chlorinated alpha-Al₂O₃ (0001) with 5.1 terminal Cl per nm² plus 5.1 bridging OH per nm², surface O atom (bonded to 2 Al, and to Si of the adsorbate; 2.0 Å below the adsorbate-free surface's top heavy atom) beside the adsorbed product of the step O-H* + SiH(NMe2)3 → O-SiH(NMe2)2* + HNMe2, adsorbed at a surface density of 0.73 × 10¹⁴ per cm²
functional: r²SCAN on r²SCAN+rVV10 geometries
remark: the product may have lower forms
ground-state partial charge on O from Bader analysis: -1.67 e
Bader atomic charge q(O) in the core-hole final state, hole charge counted: -0.97 e